First-principles data

r2SCAN+rVV10 run on amorphous La₂Si₂O₇ network, reaction La-O + HBr → La-Br + H-O of one molecule with one La-O bond, typical La–O bond of 2.64 Å, with 8 O around the attacked La and 1 Si plus 3 La on the leaving O, at angles of 94°, 98° and 113° to the bond, after reaction (remark: a learned potential made the glass; other bonds change too; the molecule falls apart with no barrier; the attacked bond doesn't fully break) finished: Bader charge on the attacked La atom = 2.20 e, partial charge (Bader) on the leaving O = -1.52 e, net atomic charge of the molecule's Br from Bader analysis = -0.67 e, atoms-in-molecules (AIM) net charge of the transferred hydrogen = 0.66 e